First-principles data

Al3GaInSb5 (space group R3m), Sn(Sb) (site 3 of 5), 1 out of 20; DFT-r2SCAN; lattice parameter along the a axis 4.407 Å; cell parameter along the c axis 54.33 Å; mean distance between the dopant and its 4 nearest neighbours 2.656 Å; relative variation of the volume per atom 0.026 %
Fe2ThGe2 (space group I4/mmm), In(Ge), 1 out of 10; r2SCAN+rVV10; substitution energy 1.98 eV
Ir5Ta (space group Cmmm); DFT-PBEsol; Debye temperature from elastic constants 429.2 K
ordered In0.625Al0.375As (space group Cm), V(As)[0] (site 7 of 8), vs. pure elements, 32 atoms/cell; DFT-r2SCAN; energy of formation 2.94 eV
SnZnCu14 (space group Amm2), V(Cu)[0] (site 1 of 7), vs. pure elements, 48 atoms/cell; MACE-MPA-0 (machine-learned potential); energy of formation 1.16 eV
Ga5RhZr3 (space group P-62m), (10-10) slab, 11.4 Å thick film; PET-OMat-S (machine-learned potential); surface energy 1.39 J m⁻²
CaCd2TeO6 (space group R3); SevenNet-0 (machine-learned potential); elastic stiffness constant C44 46.52 GPa; maximum phonon frequency at Γ (simulation cell) 646.5 cm-1; Poisson's ratio from the Hill-averaged bulk and shear moduli 0.316; polycrystalline longitudinal sound velocity 5.382 km/s; shear sound speed (polycrystalline) 2.792 km/s; Debye temperature from elastic constants 388.7 K
NbCo2Te3 (space group P21/m), neutral Co interstitial, 24-atom cell, from the pure elements; rVV10; energy of formation 0.61 eV
W3SeO12 (space group C2); DFT-PBEsol (remark: doubtful); harmonic mean of the directional hole effective masses 3.917 mₑ
AuSr4N2I (space group R-3m), V(Au)[0], vs. pure elements, 32 atoms/cell; r2SCAN+D3(BJ) (remark: doubtful: it includes the strain energy of another functional's geometry); energy of formation 0.91 eV
InP, film with its surfaces parallel to the (100) planes, approximately 14 Å thick; DFT-HSE06; valence band maximum below the vacuum level 5.71 eV
ordered Si0.5Ge0.5 (space group P-4m2), As(Ge) (next to 4 Si), 1 out of 32; SOGGA (remark: doubtful: it includes the strain energy of another functional's geometry); substitution energy 0.32 eV
Pt2PdGe (space group Fmmm), neutral Pd vacancy, 32-atom cell; DFT-HSE06; DOS within ~0.4 eV of E_F 0.252 states/eV per atom
InGaS2Se (space group Cmc21), sheet, 1 layer; DFT (LDA); cleavage energy E_cl 0.18 J m⁻²
MoW4TaN6 (space group P3m1), V(W)[0] (site 1 of 4), vs. pure elements, 48 atoms/cell; MACE-MPA-0 (machine-learned potential); energy of formation 0.54 eV
Sc2Hf2Co3 (space group R-3m), (10-11) surface, 11.2 Å film; DFT-HSE06; DOS within ~0.2 eV of E_F 0.441 states/eV per atom
InSO3H (space group P-1); SevenNet-0 (machine-learned potential); average volume per atom 13.4 Å3/atom
Cs3Ag2Cl3IBr (space group I-4m2); PET-OMat-S (machine-learned potential) (remark: doubtful: the cell and its end members may not have kept one structure); enthalpy of mixing ΔH_mix from the I4/mmm end members Cs3Ag2Cl3Br2 and Cs3Ag2Cl3I2 -1.625 meV atom⁻¹
Cd3BeMg2Te6 (space group P3m1), V(Te)[0] (site 6 of 6), vs. pure elements, 48 atoms/cell; SCAN+rVV10 (remark: doubtful: it includes the strain energy of another functional's geometry); energy of formation 3.14 eV
Zn5Ag5Ca2 (space group Pmmm), Y(Ca) (next to 10 Ag and 8 Zn), 1 out of 4; vdW-DF2 (remark: doubtful: it includes the strain energy of another functional's geometry); substitution energy 0.41 eV
CaGe2O5 (space group Pbam), Bi(Ca), 1 out of 4; DFT-HSE06 (remark: doubtful: it includes the strain energy of another functional's geometry); substitution energy 7.40 eV
AgCa2 (space group I4/mcm), (100) slab, 14.8 Å thick film; DFT-PBEsol; surface energy 0.71 J m⁻²
AlGa3In2P4Sb2 (space group Cm); SOGGA; formation energy from the elements -0.15 eV atom⁻¹
LaTa2Fe3 (space group P4/mmm), (110) surface, 4.3 Å film; DFT-HSE06; magnetization M 0.59 μB per atom